Simulation summary

crystal & symmetry & functional & frequency of the lowest Γ-point optical mode (negative values denote imaginary frequencies) [cm-1] \\
\hline
Hf₂Zr₂TiO₁₀ (hafnium zirconium titanium oxide) & R3̄m & SevenNet-l3i5 (machine-learned potential) & -165.3 \\